r²SCAN gives α-MgH₂ (space group P4₂/mnm) an elastic constant C33 of 144.2 GPa, an elastic constant C44 of 41.19 GPa, a Poisson's ratio (Hill average) of 0.212, a longitudinal speed of sound in a polycrystal of 8.490 km/s, a transverse speed of sound in a polycrystal of 5.130 km/s and an elastic Debye temperature of 784.6 K. GGA-PBEsol gives BaV₂P₂ (space group I4/mmm) an elastic constant C33 of 133.7 GPa, an elastic constant C44 of 64.34 GPa, a Drude plasma energy (mean over directions) of 3.318 eV, a Drude plasma energy (in the basal plane) of 3.723 eV, a Drude plasma energy (along c) of 2.304 eV and a resistivity times mean free path, ρλ (mean over directions) of 16.22 10⁻¹⁶ Ω m². GGA-PBEsol predicts that CaScNi2Ga2 (space group P-3m1) has an elastic constant C33 of 92.89 GPa, an elastic constant C44 of 27.72 GPa, a Poisson's ratio (Hill average) of 0.326, a longitudinal speed of sound in a polycrystal of 4.675 km/s, a transverse speed of sound in a polycrystal of 2.375 km/s and an elastic Debye temperature of 305.8 K. HSE predicts that YGaGe₂ (space group P4/mmm) has an elastic constant C33 of 121.3 GPa, an elastic constant C44 of 41.55 GPa, a Poisson's ratio (Hill average) of 0.298, a longitudinal speed of sound in a polycrystal of 4.391 km/s, a transverse speed of sound in a polycrystal of 2.355 km/s and an elastic Debye temperature of 290.1 K. GGA-PBEsol gives Ba₃SnO₄ (space group I4/mmm) an elastic constant C33 of 93.48 GPa, an elastic constant C44 of 14.91 GPa, a Poisson's ratio (Hill average) of 0.310, a longitudinal speed of sound in a polycrystal of 4.162 km/s, a transverse speed of sound in a polycrystal of 2.184 km/s and an elastic Debye temperature of 271.3 K. rev-vdW-DF2 gives Hf₂PdAl₃ (space group R3̄m) an elastic constant C33 of 264.7 GPa, an elastic constant C44 of 78.29 GPa, a Poisson's ratio (Hill average) of 0.246, a longitudinal speed of sound in a polycrystal of 5.248 km/s, a transverse speed of sound in a polycrystal of 3.047 km/s and an elastic Debye temperature of 391.8 K. GGA-PBEsol predicts that HgZnS₂ (space group I4̄2d) has an elastic constant C33 of 85.49 GPa, an elastic constant C44 of 34.06 GPa, a Poisson's ratio (Hill average) of 0.344, a longitudinal speed of sound in a polycrystal of 4.033 km/s, a transverse speed of sound in a polycrystal of 1.966 km/s and an elastic Debye temperature of 234.6 K. GGA-PBEsol gives CuHg₂AlS₄ (space group I4̄2m) an elastic constant C33 of 94.77 GPa, an elastic constant C44 of 29.91 GPa, a Poisson's ratio (Hill average) of 0.360, a longitudinal speed of sound in a polycrystal of 4.138 km/s, a transverse speed of sound in a polycrystal of 1.935 km/s and an elastic Debye temperature of 233.6 K. BEEF-vdW predicts that TeAsBr (space group P3m1) has an elastic constant C33 of 8.74 GPa, an elastic constant C44 of 4.11 GPa and a Poisson's ratio (Hill average) of 0.206. GGA-PBEsol predicts that Ti₃NbC₂ (space group R3̄m) has an elastic constant C33 of 261.7 GPa, an elastic constant C44 of 26.26 GPa, a Poisson's ratio (Hill average) of 0.352, a longitudinal speed of sound in a polycrystal of 6.537 km/s, a transverse speed of sound in a polycrystal of 3.123 km/s and an elastic Debye temperature of 443.5 K. GGA-PBEsol predicts that Ta3V2N5 (space group P-6m2) has an elastic constant C33 of 874.0 GPa, an elastic constant C44 of 247.5 GPa, a Poisson's ratio (Hill average) of 0.210, a longitudinal speed of sound in a polycrystal of 7.553 km/s, a transverse speed of sound in a polycrystal of 4.576 km/s and an elastic Debye temperature of 703.7 K. GGA-PBEsol predicts that Ta4V3 (space group P6/mmm) has an elastic constant C33 of 345.6 GPa, an elastic constant C44 of 67.36 GPa, a Poisson's ratio (Hill average) of 0.362, a longitudinal speed of sound in a polycrystal of 4.693 km/s, a transverse speed of sound in a polycrystal of 2.185 km/s and an elastic Debye temperature of 291.8 K. HISS predicts that MgY₂ScAs (space group P4/mmm) has an elastic constant C33 of 140.9 GPa, an elastic constant C44 of 29.46 GPa, a Poisson's ratio (Hill average) of 0.228, a longitudinal speed of sound in a polycrystal of 5.552 km/s, a transverse speed of sound in a polycrystal of 3.295 km/s and an elastic Debye temperature of 350.1 K. GFN1-xTB (tight binding) gives PbGe₇ (space group I4̄2m) an elastic constant C33 of 93.23 GPa, an elastic constant C44 of 34.31 GPa, a Poisson's ratio (Hill average) of 0.308, a longitudinal speed of sound in a polycrystal of 4.256 km/s, a transverse speed of sound in a polycrystal of 2.240 km/s and an elastic Debye temperature of 251.5 K. GGA-PBEsol predicts that Nb5As2P3 (space group P-6m2) has an elastic constant C33 of 391.1 GPa, an elastic constant C44 of 191.8 GPa, a Poisson's ratio (Hill average) of 0.245, a longitudinal speed of sound in a polycrystal of 6.878 km/s, a transverse speed of sound in a polycrystal of 3.995 km/s and an elastic Debye temperature of 521.8 K. GGA-PBEsol gives RbLuO₂ (space group P6₃/mmc) an elastic constant C33 of 172.1 GPa, an elastic constant C44 of 34.17 GPa, a Poisson's ratio (Hill average) of 0.254, a longitudinal speed of sound in a polycrystal of 4.647 km/s, a transverse speed of sound in a polycrystal of 2.668 km/s and an elastic Debye temperature of 350.2 K. GGA-PBEsol gives RhCu₄ (space group I4/mmm) an elastic constant C33 of 206.7 GPa, an elastic constant C44 of 109.7 GPa, a Drude plasma energy (mean over directions) of 5.971 eV, a Drude plasma energy (in the basal plane) of 6.428 eV, a Drude plasma energy (along c) of 4.929 eV and a resistivity times mean free path, ρλ (mean over directions) of 7.281 10⁻¹⁶ Ω m². GGA-PBEsol gives Nb₃Ru₂Mo₂ (space group R3̄m) an elastic constant C33 of 366.2 GPa, an elastic constant C44 of 103.3 GPa, a Poisson's ratio (Hill average) of 0.324, a longitudinal speed of sound in a polycrystal of 6.090 km/s, a transverse speed of sound in a polycrystal of 3.110 km/s and an elastic Debye temperature of 415.2 K. GGA-PBEsol gives Zn2CdTeO6 (space group R3) an elastic constant C33 of 202.3 GPa, an elastic constant C44 of 31.62 GPa, a Poisson's ratio (Hill average) of 0.369, a longitudinal speed of sound in a polycrystal of 5.579 km/s, a transverse speed of sound in a polycrystal of 2.545 km/s and an elastic Debye temperature of 377.5 K. GGA-PBEsol gives Cs₂K₂OIBr (space group I4mm) an elastic constant C33 of 18.39 GPa and an elastic constant C44 of 1.82 GPa. HSE predicts that Ti₆BAs₂ (space group P6̄2m) has an elastic constant C33 of 243.5 GPa, an elastic constant C44 of 123.7 GPa, a Poisson's ratio (Hill average) of 0.218, a longitudinal speed of sound in a polycrystal of 7.429 km/s, a transverse speed of sound in a polycrystal of 4.461 km/s and an elastic Debye temperature of 601.1 K. GGA-PBEsol predicts that Ni2In2Ge (space group P-3m1) has an elastic constant C33 of 187.3 GPa, an elastic constant C44 of 57.25 GPa, a Drude plasma energy (mean over directions) of 4.904 eV, a Drude plasma energy (in the basal plane) of 5.548 eV, a Drude plasma energy (along c) of 3.251 eV and a resistivity times mean free path, ρλ (mean over directions) of 15.76 10⁻¹⁶ Ω m². GGA-PBEsol predicts that SrYSi (space group P4/nmm) has an elastic constant C33 of 66.49 GPa, an elastic constant C44 of 17.86 GPa, a Drude plasma energy (mean over directions) of 2.543 eV, a Drude plasma energy (in the basal plane) of 2.654 eV, a Drude plasma energy (along c) of 2.308 eV and a resistivity times mean free path, ρλ (mean over directions) of 20.59 10⁻¹⁶ Ω m². GGA-PBEsol predicts that Cd₃Zn₃SeTe₅ (space group P3m1) has an elastic constant C33 of 89.45 GPa, an elastic constant C44 of 14.04 GPa, a Poisson's ratio (Hill average) of 0.336, a longitudinal speed of sound in a polycrystal of 3.436 km/s, a transverse speed of sound in a polycrystal of 1.710 km/s and an elastic Debye temperature of 183.8 K.